ZrPdAl intermetallic (No. 194) by DFT (r2SCAN) => unscreened free-electron (Drude) plasma energy 4.94 eV, minimum principal-axis bare plasma energy ħω_p,min 3.00 eV, lowest bulk plasmon energy 15.65 eV, −ε_1/ε_2 at 633 nm 0.25, solar energy absorption of an opaque layer 40 %, light transmittance τ_v of a 10 nm layer 25 %
YMgPt2 (P4/mmm) by DFT (r2SCAN) => unscreened free-electron (Drude) plasma energy 6.34 eV, minimum principal-axis bare plasma energy ħω_p,min 6.12 eV, lowest bulk plasmon energy 10.21 eV, −ε_1/ε_2 at 633 nm 0.71, solar energy absorption of an opaque layer 32 %, light transmittance τ_v of a 10 nm layer 31 %
BaSr3Zn (Pm-3m) by DFT (r2SCAN) => unscreened free-electron (Drude) plasma energy 2.05 eV, lowest bulk plasmon energy 4.08 eV, extent of the optically clear region above the plasmon energy 0.00 eV, −ε_1/ε_2 at 633 nm 0.85, solar energy absorption of an opaque layer 40 %, light transmittance τ_v of a 10 nm layer 55 %
palladium gallium antimonide (Pd8GaSb2) (No. 71) by DFT (r2SCAN) => unscreened free-electron (Drude) plasma energy 4.35 eV, minimum principal-axis bare plasma energy ħω_p,min 3.85 eV, −ε_1/ε_2 at 633 nm 0.36, solar energy absorption of an opaque layer 37 %, light transmittance τ_v of a 10 nm layer 26 %, width of the hyperbolic region 0.00 eV
Y10RuAl3 intermetallic (No. 194) by DFT (r2SCAN) => unscreened free-electron (Drude) plasma energy 1.54 eV, minimum principal-axis bare plasma energy ħω_p,min 1.30 eV, lowest bulk plasmon energy 12.70 eV, solar energy absorption of an opaque layer 43 %, light transmittance τ_v of a 10 nm layer 22 %, width of the hyperbolic region 0.00 eV
Y2MgAg2 intermetallic (No. 127) by DFT (r2SCAN) => unscreened free-electron (Drude) plasma energy 4.01 eV, minimum principal-axis bare plasma energy ħω_p,min 3.90 eV, lowest bulk plasmon energy 11.31 eV, −ε_1/ε_2 at 633 nm 0.45, solar energy absorption of an opaque layer 36 %, light transmittance τ_v of a 10 nm layer 36 %
MgNi2Al (Fm-3m) by DFT (r2SCAN) => unscreened free-electron (Drude) plasma energy 6.98 eV, lowest bulk plasmon energy 16.00 eV, −ε_1/ε_2 at 633 nm 0.33, solar energy absorption of an opaque layer 37 %, light transmittance τ_v of a 10 nm layer 41 %, avg. Im ε_inter for λ from 800 to 2500 nm 7.5
platinum oxide (Pt3O4) (No. 223) by DFT (r2SCAN) => unscreened free-electron (Drude) plasma energy 3.33 eV, lowest bulk plasmon energy 1.88 eV, extent of the optically clear region above the plasmon energy 0.00 eV, solar energy absorption of an opaque layer 46 %, light transmittance τ_v of a 10 nm layer 53 %, avg. Im ε_inter for λ from 800 to 2500 nm 30
Zr6FeAu2 (P-62m) by DFT (r2SCAN) => unscreened free-electron (Drude) plasma energy 3.24 eV, minimum principal-axis bare plasma energy ħω_p,min 2.44 eV, lowest bulk plasmon energy 14.96 eV, −ε_1/ε_2 at 633 nm 0.14, solar energy absorption of an opaque layer 38 %, light transmittance τ_v of a 10 nm layer 24 %
Y3ThRu4 intermetallic (No. 166) by DFT (r2SCAN) => unscreened free-electron (Drude) plasma energy 4.34 eV, lowest bulk plasmon energy 11.81 eV, −ε_1/ε_2 at 633 nm 0.05, solar energy absorption of an opaque layer 42 %, light transmittance τ_v of a 10 nm layer 32 %, width of the hyperbolic region 0.00 eV
scandium titanium nitride (ScTiN2) (No. 123) by DFT (r2SCAN) => unscreened free-electron (Drude) plasma energy 5.91 eV, minimum principal-axis bare plasma energy ħω_p,min 5.83 eV, lowest bulk plasmon energy 1.87 eV, extent of the optically clear region above the plasmon energy 0.00 eV, solar energy absorption of an opaque layer 46 %, light transmittance τ_v of a 10 nm layer 71 %
Sc2IrZn intermetallic (No. 225) by DFT (r2SCAN) => unscreened free-electron (Drude) plasma energy 4.85 eV, lowest bulk plasmon energy 13.80 eV, solar energy absorption of an opaque layer 47 %, light transmittance τ_v of a 10 nm layer 46 %, avg. Im ε_inter for λ from 800 to 2500 nm 28
Nd2Rh2In intermetallic (No. 127) by DFT (r2SCAN) => unscreened free-electron (Drude) plasma energy 3.18 eV, minimum principal-axis bare plasma energy ħω_p,min 2.63 eV, lowest bulk plasmon energy 12.64 eV, −ε_1/ε_2 at 633 nm 0.24, solar energy absorption of an opaque layer 38 %, light transmittance τ_v of a 10 nm layer 22 %
LaRh3BAs (Cmcm) by DFT (r2SCAN) => unscreened free-electron (Drude) plasma energy 2.40 eV, minimum principal-axis bare plasma energy ħω_p,min 2.30 eV, lowest bulk plasmon energy 12.80 eV, solar energy absorption of an opaque layer 51 %, light transmittance τ_v of a 10 nm layer 26 %, width of the hyperbolic region 0.00 eV
La5Au4Ga intermetallic (No. 123) by DFT (r2SCAN) => unscreened free-electron (Drude) plasma energy 4.14 eV, minimum principal-axis bare plasma energy ħω_p,min 3.48 eV, lowest bulk plasmon energy 11.67 eV, −ε_1/ε_2 at 633 nm 0.39, solar energy absorption of an opaque layer 37 %, light transmittance τ_v of a 10 nm layer 30 %
ZrCoNi4 intermetallic (No. 216) by DFT (r2SCAN) => unscreened free-electron (Drude) plasma energy 3.37 eV, lowest bulk plasmon energy 9.66 eV, −ε_1/ε_2 at 633 nm 0.53, solar energy absorption of an opaque layer 36 %, light transmittance τ_v of a 10 nm layer 24 %, avg. Im ε_inter for λ from 800 to 2500 nm 62
iron aluminum silicide (Fe2AlSi) (No. 221) by DFT (r2SCAN) => unscreened free-electron (Drude) plasma energy 4.96 eV, solar energy absorption of an opaque layer 50 %, light transmittance τ_v of a 10 nm layer 26 %, avg. Im ε_inter for λ from 800 to 2500 nm 6.7
CuZn6Al2 intermetallic (No. 12) by DFT (r2SCAN) => unscreened free-electron (Drude) plasma energy 6.61 eV, minimum principal-axis bare plasma energy ħω_p,min 6.41 eV, lowest bulk plasmon energy 13.27 eV, −ε_1/ε_2 at 633 nm 0.54, solar energy absorption of an opaque layer 23 %, light transmittance τ_v of a 10 nm layer 9 %
chromium gallium silicide (Cr6GaSi) (No. 200) by DFT (r2SCAN) => unscreened free-electron (Drude) plasma energy 2.67 eV, lowest bulk plasmon energy 20.07 eV, solar energy absorption of an opaque layer 43 %, light transmittance τ_v of a 10 nm layer 17 %, avg. Im ε_inter for λ from 800 to 2500 nm 37
V2Co2Au intermetallic (No. 127) by DFT (r2SCAN) => unscreened free-electron (Drude) plasma energy 2.87 eV, minimum principal-axis bare plasma energy ħω_p,min 2.35 eV, lowest bulk plasmon energy 11.50 eV, solar energy absorption of an opaque layer 40 %, light transmittance τ_v of a 10 nm layer 12 %, width of the hyperbolic region 0.00 eV
cobalt gallium selenide (CoGa2Se4) (No. 164) by r2SCAN+rVV10 => unscreened free-electron (Drude) plasma energy 1.48 eV, minimum principal-axis bare plasma energy ħω_p,min 0.44 eV, lowest bulk plasmon energy 18.14 eV, solar energy absorption of an opaque layer 72 %, light transmittance τ_v of a 10 nm layer 54 %, width of the hyperbolic region 0.28 eV
Ti5Al (P-62m) by DFT (r2SCAN) => unscreened free-electron (Drude) plasma energy 2.75 eV, minimum principal-axis bare plasma energy ħω_p,min 2.58 eV, lowest bulk plasmon energy 16.76 eV, −ε_1/ε_2 at 633 nm 0.11, solar energy absorption of an opaque layer 40 %, light transmittance τ_v of a 10 nm layer 20 %
BaMg2Zn6 (Immm) by DFT (r2SCAN) => unscreened free-electron (Drude) plasma energy 5.03 eV, minimum principal-axis bare plasma energy ħω_p,min 4.28 eV, lowest bulk plasmon energy 10.59 eV, −ε_1/ε_2 at 633 nm 0.53, solar energy absorption of an opaque layer 30 %, light transmittance τ_v of a 10 nm layer 23 %
Ca2ZnIn intermetallic (No. 123) by DFT (r2SCAN) => unscreened free-electron (Drude) plasma energy 4.51 eV, minimum principal-axis bare plasma energy ħω_p,min 3.65 eV, lowest bulk plasmon energy 11.46 eV, −ε_1/ε_2 at 633 nm 0.61, solar energy absorption of an opaque layer 32 %, light transmittance τ_v of a 10 nm layer 36 %